r2SCAN meta-GGA run on CdCrF6 (space group R-3) finished: largest spin moment on one atom = 1.726 μB
HSE06 hybrid DFT run on chalcopyrite AgInS2 (space group I-42d), Na substituting for Ag, 25% Na finished: lattice constant a = 5.997 Å, lattice constant c = 11.25 Å, mean distance from the doped site to its 4 nearest neighbours = 2.684 Å, change in volume per atom = 1.893 %
DFT (PBEsol) run on VWGe4 (space group C2/m), (110) surface, 12.2 Å film finished: work function = 4.87 eV
HISS run on NiRhTaZn (space group I-4m2) finished: density of states within about 0.2 eV of the Fermi level = 0.068 states/eV per atom
PBEsol+DMFT run on Hf3S4Se4V (space group Pm), P substituting for Se (P_Se) (site 3 of 4), 25% P finished: largest lasting moment of a d shell in the paramagnet = 0.379 μB, largest instantaneous moment of a d shell = 1.805 μB
vdW-DF-C09 run on MgN4Nb2Sc (space group P2/m), neutral antisite Sc on the Mg sublattice (Sc_Mg), 32-atom cell, from the pure elements (remark: doubtful: it includes the strain energy of another functional's geometry) finished: formation energy = -2.41 eV
HISS run on I4SeTl2 (space group I4/mmm) finished: theoretical smallest direct gap = 2.688 eV, hole mass (harmonic mean over directions) = 0.690 m_e
r2SCAN+SOC run on Ga4Ir2Sc3 (space group C2/m) (remark: doubtful: it includes the strain energy of another functional's geometry) finished: formation energy = -0.87 eV per atom
DFT (PBEsol) run on CdAs2 (space group I4122), Mo substituting for Cd, 1 in 16 (remark: doubtful: the moment doesn't fit the electron count, so bands are partly filled on this k-mesh) finished: net spin moment of the cell = 1.369 μB, largest spin moment on one atom = 0.896 μB
vdW-DF2 run on Hg2Yb (space group P6/mmm) finished: density of states within about 0.4 eV of the Fermi level = 0.553 states/eV per atom
r2SCAN meta-GGA run on CaAu5 (space group P6/mmm), Pd substituting for Au (8-fold site), 1 in 30 (remark: doubtful) finished: substitution energy = -0.49 eV
r2SCAN meta-GGA run on AsHf6Sb2, thin film exposing the (10-10) face, about 13 Å thick (on the ordered crystal's own axes), with Ti for the outermost Hf finished: net magnetic moment = 0.30 μB per atom
HSE06 hybrid DFT run on (100) Rh2ScSi2 surface (space group I4/mmm), 5.9 Å film (remark: doubtful: it includes the strain energy of another functional's geometry) finished: surface energy = 2.15 J/m²
r2SCAN meta-GGA run on FeCo7Pt8 (space group C2/m) finished: density of states within about 0.4 eV of the Fermi level = 0.766 states/eV per atom, spin polarisation near the Fermi level = -59.03 %, largest spin moment on one atom = 3.373 μB
DFT (PBEsol) run on B4HfTa (space group P6/mmm) finished: formation energy = -0.91 eV per atom
r2SCAN meta-GGA run on Co3Ni3PdPt (space group Fmmm) finished: theoretical band gap = 0.00 eV